Computed values

Na3RuO4 (space group C2/m, #12) was studied in r2SCAN, where its rms displacement of Na along the a axis at 298 K equals 0.126 Å, its rms vibrational amplitude of Na in the b direction at 298 K equals 0.106 Å, its 298 K rms displacement ⟨u_c²⟩^(1/2) of sodium atoms equals 0.125 Å, its rms displacement of Ru along the a axis at 298 K equals 0.062 Å, its rms vibrational amplitude of Ru in the b direction at 298 K equals 0.062 Å and its 298 K rms displacement ⟨u_c²⟩^(1/2) of ruthenium atoms equals 0.067 Å.